compound & symmetry & case & theory & energy relative to the unstrained cell [meV/atom] & mean in-plane stress, positive in tension [GPa] \\
\hline
In2Ga3P4Sb & R3m & -0.8% biaxial strain in the (0001) plane & r2SCAN meta-GGA & 1.489 & -1.256 \\